| compound | space group | method | remark | E$_{form}$ [eV atom⁻¹] | observed |
|---|---|---|---|---|---|
| ZrTiSr$_{2}$O$_{6}$ | P4/mmm | LAK | doubtful: it includes the strain energy of another functional's geometry | -3.53 | - |
| ZnTe | P6$_{3}$mc | PBE | - | -0.47 | ZnTe (F-43m): formation enthalpy = -28.1 kcal/mol (298 K) |
| Eu3Sb2As2 | Fdd2 | PBE+U | - | -0.87 | - |
| TiZr$_{2}$HfO$_{8}$ | C222 | SevenNet-0 (machine-learned potential) | - | -3.33 | - |
| NbSe2F | Amm2 | PBEsol | - | -1.09 | - |
| Al$_{8}$Fe$_{4}$Y | I4/mmm | r2SCAN | doubtful: it includes the strain energy of another functional's geometry | -0.39 | - |
| Cd$_{2}$MgS$_{3}$ | Pmn2$_{1}$ | LDA | - | -0.99 | - |
| Pb$_{8}$CaBa$_{7}$O$_{24}$ | Pm-3m | PBE | - | -1.63 | - |